Calculated properties

- cubic Fe$_{4}$PtPd in F$\bar{4}$3m, under uniaxial strain of +1% in the [001] direction: r2SCAN+rVV10 electronic DOS in a window of about ±0.2 eV centered on the Fermi energy 0.481 states/eV per atom, spin polarization near the Fermi level -53.20 %, maximum atom-resolved spin moment 2.848 Bohr magnetons, E$_{strain}$ 0.648 meV atom⁻¹, tension-positive uniaxial stress 1.642 GPa
- tetragonal AgPd$_{2}$Zn in P4/mmm, initial symmetry P4/mmm: LDA V/N 14.2 Å3/atom
- MgNi5Sn in P4/mmm: GGA-PBEsol ΔH$_{f}$ -0.03 eV per atom
- trigonal Mn$_{3}$Fe$_{2}$Pd in P3m1: PET-OMat-S (machine-learned potential) (remark: not the ground state) ΔH$_{f}$ 0.08 eV per atom